Computed values

compound  space group  method  result
InNF  C2/m  r2SCAN+rVV10  hole mass (along b) 0.59 m_e; hole mass (along a) 1.3 m_e
K2La2IrO7  R-3c  r²SCAN  sizes of spin moments (with spin-orbit coupling, Ir) 1.10 μB